DFT results

3-atom W cluster on the bare, p(2×2)-reconstructed Si(100) surface with buckled dimers, lowest-lying isomer found, unreacted with the support / PBEsol (remark: the same calculation in r2SCAN+rVV10 missed its lab check; an atom lies within the surface; may include a change of the surface itself; a cluster reacted with the surface in this method; the flat form isn't level) / E_form per atom (vs. bulk metal): 2.04 eV / Eb/n relative to isolated gas-phase atoms (positive = bound): 7.10 eV
cluster of 3 Ta atoms on freestanding single-layer MoS2 with one S vacancy per 16 top-layer S sites, lowest-lying isomer found, unreacted with the support / PBEsol (remark: the same calculation in r2SCAN+rVV10 missed its lab check; rests on an intact structure that is metastable against reacting with the surface; the flat form isn't level) / E_form per atom (vs. bulk metal): 2.43 eV / Eb/n relative to isolated gas-phase atoms (positive = bound): 6.50 eV
Rh_4 on the α-cristobalite SiO2(101) surface, surface F concentration 4.9 nm⁻², lowest-lying isomer found, unreacted with the support / r2SCAN+rVV10 (remark: this method missed its lab check; rests on an intact structure that is metastable against reacting with the surface) / E_form per atom (vs. bulk metal): 3.13 eV / Eb/n relative to isolated gas-phase atoms (positive = bound): 2.65 eV / fragmentation energy into adsorbed clusters of 2 and 2 atoms: 4.53 eV